Crystal  Symmetry  Case  Method  Remark  Result
amorphous In<sub>2</sub>O<sub>3</sub> (a-In<sub>2</sub>O<sub>3</sub>)  -  O atom (bonded to 4 In; 3.86 Å from the defect) at an O vacancy (charge 0; the missing O was bonded to 4 In; nearest metals In at 1.7 Å, In at 2.2 Å, In at 2.3 Å, In at 2.6 Å and In at 3.8 Å)  DFT (r2SCAN)  such values missed their lab check; a learned potential made the glass; it may ionize in a larger cell; includes a lasting rearrangement of the glass; the sign means little, as η is near 1  ¹⁷O quadrupole coupling C_Q (eQV_zz/h) 2.77 MHz; η (EFG) 0.95
non-crystalline In–Ga–Zn oxide with [In]:[Ga]:[Zn] = 1:3:6  -  Zn atom (bonded to 4 O; 3.08 Å from the defect) at an O vacancy with one H 2.3 Å away (charge -1; as H on metal; the missing O was bonded to 1 Ga and 3 Zn; the metals nearest to the vacant site are Ga at 1.5 Å, Zn at 1.7 Å, Zn at 1.7 Å, Zn at 2.6 Å and In at 3.4 Å)  HSE06 on r²SCAN geometries  such values missed their lab check; a learned potential made the glass; metals trap two of the electrons, and in HSE06 such forms are almost never as stable as charge +1  ⁶⁷Zn quadrupole coupling C_Q (eQV_zz/h) 9.0 MHz
zinc blende SiGe  F-43m  B–vacancy complex (B<sub>Si</sub>–V<sub>Si</sub>), an ordered alloy, charge 0, Cs symmetry, local vibrational mode: the 2nd highest of 3  DFT (r2SCAN)  the cell may be too small; may depend on the cell's size and k-points  mode kinetic energy fraction on the defect B 0.93; fraction of the mode's kinetic energy on a Ge atom 2.14 Å from the defect's B atom (larger fraction of 2 such atoms) 0.03; fraction of the mode's kinetic energy on a Ge atom 2.14 Å from the defect's B atom (smaller fraction of 2 such atoms) 0.03; tilt of the defect B atom's oscillation direction away from ⟨110⟩ 0 deg
Ta4N5  I4/m  interstitial O, under 1 bar of O2, if no compound forms  DFT (r2SCAN)  not checked against measurements  log10 of the oxygen solubility (atoms per host atom) at 100 °C -13.3; log10 of the oxygen solubility (atoms per host atom) at 400 °C -9.7; log10 of the oxygen solubility (atoms per host atom) at 800 °C -7.9
(101) surface of α-cristobalite SiO<sub>2</sub> with 4.9 Q³ silanols/nm²  -  band of the antisymmetric Si-O stretch of O bonded to two Si (one mode per cell) at the reacting site after the step O-SiMe3* + SiH2(NEt2)2 → O-SiH2(NEt2)* + SiMe3(NEt2) (earlier: SiMe3(NMe2) binds at O-H and loses NMe2 as HNMe2), lateral cell size 1.6 nm²  rev-vdW-DF2  such values missed their lab check in r2SCAN+rVV10; the product may have lower forms  ω<sub>harm</sub> 1111 cm-1
pristine (1-102) face of the α polymorph of Al<sub>2</sub>O<sub>3</sub>  -  ordered monolayer of the carboxylic acid C19H38O2 (R-COOH → RCOO* + H*, R = octadecyl, H* on a surface anion), surface density 2.74 molecules per nm², 2 in each cell  BEEF-vdW on rev-vdW-DF2 geometries  not checked against measurements  grafting energy per molecule from the vapour onto the ungrafted surface (favourable when negative) -3.63 eV
baddeleyite-type hafnium oxide  -  F–Si complex (F<sub>O</sub>–Si<sub>Hf</sub>), charge 0, spin 1/2, on the O site with 3 Hf at a mean 2.08 Å, about C1 symmetry, nucleus: O with 3 Hf at 2.09 to 2.16 Å, 2.49 Å from the atom with the most spin  PBEsol on HSE06 geometries  -  isotropic hyperfine parameter a for ¹⁷O -28.8 MHz; anisotropic ¹⁷O hyperfine coupling constant b (A∥ = a + 2b) -4.11 MHz; Voronoi spin population of the atom 0.043 electrons
N replacing O, plus added H, near the interface of an amorphous SiO<sub>2</sub> layer on amorphous InGaZnO<sub>4</sub>  -  a-InGaZnO<sub>4</sub> side of interface 1, d = 3.0 Å  hybrid DFT (HSE06)  one site in one model; the passivant doesn't stay bonded at the defect  total spin magnetisation in charge state +2 0.00 Bohr magnetons
rutile germanium dioxide  P4<sub>2</sub>/mnm  Ga–Ga complex (Ga<sub>Ge</sub>–Ga<sub>Ge</sub>), charge 0, spin 1, about Cs symmetry, nucleus: O with 3 Ge at 1.89 to 1.90 Å, 2.61 Å from the atom with the most spin, mean of 2 alike  r²SCAN on HSE06 geometries  in a test radical the isotropic part was over 25% off the all-electron value  isotropic hyperfine parameter a for ¹⁷O -3.08 MHz; anisotropic ¹⁷O hyperfine coupling constant b (A∥ = a + 2b) -3.75 MHz
N interstitial close to the Si(001)/Si<sub>4</sub>O<sub>5</sub>N<sub>2</sub> interface  -  depth 1.5 Å in Si (interface 2), bonded to 3 Si in charge state +1 and to 2 Si in charge state -1  HISS  one site in one model; shallow levels aren't counted; includes a wider rearrangement of the stack; its rebonding leaves an atom further out short of a bond; the defect moves or rebonds away from this site  ground-state charge state in the p-type limit (E<sub>F</sub> at the Si VBM) 1 e; stable charge state with the Fermi level at the conduction band minimum of Si -1 e
freestanding (100)-oriented cubic Fm-3m ZrO<sub>2</sub> thin film with a thickness of 6 cation layers  -  after adsorption of 1 H<sub>2</sub>O per 26 Å² on each of the two surfaces  PBEsol on r²SCAN+rVV10 geometries  the same calculation in r2SCAN+rVV10 missed its lab check; the film left that phase as it relaxed, and what it became depends on the search; the bare film was held to its symmetry  total-energy change on adsorption per H<sub>2</sub>O added to the pristine slab (negative if stabilizing) -3.541 eV
AlN (aluminum nitride)  -  Ni substituting for Al (Ni<sub>Al</sub>), charge q = -1, electron spin 1, symmetry ≈ Cs  DD-PBE0 on HSE06 geometries  -  total net spin on aluminum atoms 0.04 electrons; total net spin on nitrogen atoms 0.26 electrons; total net spin on nickel atoms 1.71 electrons
the eighth transition state in the aqueous cleavage of the Si-N bond of SiF2-NH in the ring SiF2NH(SiH2NH)3 (a cluster model of silicon nitride) by water (helped by H3PO4)  -  3 further explicit waters, etchant at 1 mol/L, associative path; at this point: H transfer  B3LYP-D4/C-PCM  -  Si–N_LG distance (LG: leaving group) 1.849 angstrom; magnitude of the imaginary frequency ν‡ 967 cm-1
CoSi<sub>2</sub> (cobalt disilicide)  Fm-3m  B bound to the Si vacancy  DFT (r2SCAN)  not checked against measurements; the lowest interstitial has a host atom off its site, which may take a high barrier to reach; in the undisturbed crystal it would dissolve less, bind to vacancies much more strongly and perhaps move faster  common logarithm of the vacancy content per matrix atom that puts half of the B in B–vacancy complexes at 100 °C -17.8; common logarithm of the vacancy content per matrix atom that puts half of the B in B–vacancy complexes at 400 °C -10.0; common logarithm of the vacancy content per matrix atom that puts half of the B in B–vacancy complexes at 800 °C -6.3
bixbyite yttrium oxide  -  Si substituting for Y (Si<sub>Y</sub>), 6-coordinate Y site, mean Y–O bond length 2.28 Å, spin-only moments 1 μB (charge 0) and 0 μB (charge -1), charge 0 in a higher-lying local minimum  hybrid DFT (HSE06)  it has rearranged away from the named sites; one charge is never the lowest (negative U)  acceptor ionization energy (0/1−) 3.75 eV; transition level ε(0/1−) measured down from the CBM 1.91 eV
amorphous In-Zn mixed oxide with a molar In-to-Zn ratio of 1:2  -  O atom (bonded to 2 In and 2 Zn at 1.94 to 2.14 Å), non-defective cell, melt-quench realization 3  r²SCAN with semicore states  such values missed their lab check; a learned potential made the glass  ¹⁷O quadrupole coupling C_Q (eQV_zz/h) 2.17 MHz